Simulation summary

Formula	Case	Theory	Interatomic separation r(Al-As) for the 4 As atoms closest to Al [Å]	Al–As bond-stretching force constant (4 nearest As neighbours) [eV/Å²]
cubic gallium(III) arsenide	aluminum at the gallium position (AlGa), uncharged	PBEsol	2.46	6.0